At the PET-OMAD-S (machine-learned potential) level, the (110) surface of rock-salt ScN (Fm-3m) (11.1 Å film) shows an E$_{surf}$ of 2.9 J m⁻². At the PBE+D3(BJ) level, the (100) face of SnGeO$_{4}$ (P$\bar{4}$2$_{1}$m) (4.6 Å film) (remark: doubtful: it includes the strain energy of another functional's geometry) shows an E$_{surf}$ of 1.1 J m⁻². According to RPBE, the (100) face of TaNbC$_{2}$ (C2/m) (11.1 Å film) (remark: doubtful: it includes the strain energy of another functional's geometry) has an E$_{surf}$ of 1.3 J m⁻². According to DFT-PBE, the (010) surface of orthorhombic InS (Pnnm) (21.4 Å film) (remark: doubtful: it includes the strain energy of another functional's geometry) has an E$_{surf}$ of 0.6 J m⁻². At the WC level, the (100) face of CoNiGeSi (P2$_{1}$) (13.7 Å film) (remark: doubtful: it includes the strain energy of another functional's geometry) shows an E$_{surf}$ of 1.2 J m⁻². At the MACE-MPA-0 (machine-learned potential) level, the (010) face of PtPd$_{2}$Hg (C2/m) (5.8 Å film) shows an E$_{surf}$ of 1.3 J m⁻². According to DFT-r2SCAN, the (100) face of SrScSi$_{4}$ (I$\bar{4}$m2) (6.3 Å film) has an E$_{surf}$ of 0.8 J m⁻². At the WC level, the (11$\bar{2}$0) face of GaBP$_{2}$ (P3m1) (5.3 Å film) (remark: doubtful: it includes the strain energy of another functional's geometry) shows an E$_{surf}$ of 0.8 J m⁻². According to DFT (LDA), the (11$\bar{2}$0) face of CdZnO$_{2}$ (P3m1) (6.8 Å film) (remark: doubtful: it includes the strain energy of another functional's geometry) has an E$_{surf}$ of 0.9 J m⁻². According to vdW-DF-cx, the (11$\bar{2}$0) face of InAlO$_{3}$ (R3c) (5.2 Å film) (remark: doubtful: it includes the strain energy of another functional's geometry) has an E$_{surf}$ of 1.5 J m⁻². At the PET-OMat-S (machine-learned potential) level, the (111) surface of L12 AlCu3 (Pm-3m) (8.5 Å film) shows an E$_{surf}$ of 1.3 J m⁻². At the DFT (LDA) level, the (111) surface of Ag (Fm-3m) (12.0 Å film) shows an E$_{surf}$ of 1.3 J m⁻². In the lab, Ag (Fm-3m) shows a mean surface energy of 1.12 J/m² (polycrystal). According to rVV10, the (010) face of LiBi$_{2}$ (Cmcm) (7.6 Å film) (remark: doubtful: it includes the strain energy of another functional's geometry) has an E$_{surf}$ of 0.4 J m⁻². According to DFT-PBE, the (010) face of NbW (Cmmm) (9.0 Å film) (remark: doubtful: it includes the strain energy of another functional's geometry) has an E$_{surf}$ of 2.6 J m⁻². At the DFT-PBEsol level, the (0001) face of hcp Mg (10.3 Å film) shows an E$_{surf}$ of 0.6 J m⁻². As measured, Mg (P63/mmc) has a mean surface energy of 0.79 J/m². At the DFT-PBEsol level, the (100) face of WTiO$_{4}$ (Imm2) (8.0 Å film) shows an E$_{surf}$ of 0.6 J m⁻². According to DFT-PBE, the (100) face of PdNiGe (P4/nmm) (7.3 Å film) has an E$_{surf}$ of 1.5 J m⁻². At the DFT-r2SCAN level, the (001) face of GaNbO$_{4}$ (C2/m) (12.6 Å film) (remark: doubtful: it includes the strain energy of another functional's geometry) shows an E$_{surf}$ of 0.7 J m⁻². According to PET-OMat-S (machine-learned potential), the (11$\bar{2}$0) face of In$_{2}$PSb (P3m1) (4.4 Å film) has an E$_{surf}$ of 0.3 J m⁻². According to r2SCAN+rVV10, the (110) surface of zinc-blende ZnS (F-43m) (3.8 Å film) (remark: doubtful: it includes the strain energy of another functional's geometry) has an E$_{surf}$ of 0.6 J m⁻². According to PET-OMat-S (machine-learned potential), the (110) face of AgCuAl$_{2}$ (P4mm) (5.9 Å film) has an E$_{surf}$ of 1.0 J m⁻². At the PET-OMAD-S (machine-learned potential) level, the (11$\bar{2}$0) face of GaAl$_{4}$PAs$_{4}$ (R3m) (6.0 Å film) shows an E$_{surf}$ of 0.8 J m⁻². According to DFT-PBEsol, the (010) face of FeNiB (Ima2) (5.0 Å film) has an E$_{surf}$ of 3.2 J m⁻². According to r2SCAN+D3(BJ), the (010) face of InGaN$_{2}$ (Cm) (8.4 Å film) (remark: doubtful: it includes the strain energy of another functional's geometry) has an E$_{surf}$ of 1.8 J m⁻². At the MACE-MPA-0+D3(BJ) (machine-learned potential) level, the (100) face of CdZn$_{4}$Se$_{5}$ (I$\bar{4}$m2) (6.2 Å film) shows an E$_{surf}$ of 0.5 J m⁻². At the DFT-PBEsol level, the (110) face of NaCl-type CaSe (12.5 Å film) shows an E$_{surf}$ of 0.9 J m⁻². At the MACE-MPA-0 (machine-learned potential) level, the (010) surface of SrSO3 (P21/m) (10.5 Å film) shows an E$_{surf}$ of 0.5 J m⁻². According to PET-OMat-S (machine-learned potential), the (10$\bar{1}$0) face of Pb$_{3}$SeTe$_{2}$ (P$\bar{3}$m1) (15.8 Å film) has an E$_{surf}$ of 0.3 J m⁻². At the PET-OMAD-S (machine-learned potential) level, the (100) face of HfZrO$_{4}$ (I$\bar{4}$m2) (6.0 Å film) shows an E$_{surf}$ of 1.1 J m⁻². According to DFT-PBE, the (110) face of Ta$_{2}$GaAl (Pmmm) (4.6 Å film) (remark: doubtful: it includes the strain energy of another functional's geometry) has an E$_{surf}$ of 1.7 J m⁻². At the DFT (LDA) level, the (11-20) surface of YSc2AlN4 (R3m) (4.7 Å film) shows an E$_{surf}$ of 2.7 J m⁻². According to DFT (LDA), the (001) face of C54 TiGe$_{2}$ (Fddd) (8.7 Å film) (remark: doubtful: it includes the strain energy of another functional's geometry) has an E$_{surf}$ of 1.9 J m⁻².